Simulation summary

wurtzite AlN, O-on-N substitution, total magnetic moment 1 μB for q = 0 and 0 μB for q = -1 by DD-r²SCAN (remark: one charge is never the lowest (negative U); one vibration describes it poorly; such values missed their lab check) -> Huang Rhys factor (charge 0, from the geometry of charge -1) 38, effective phonon energy (charge 0, along the 0/-1 configuration coordinate) 38 meV, Huang Rhys factor (charge -1, from the geometry of charge 0) 33, effective phonon energy (charge -1, along the 0/-1 configuration coordinate) 39 meV, emission width at 0 K (hole capture at charge -1) 0.57 eV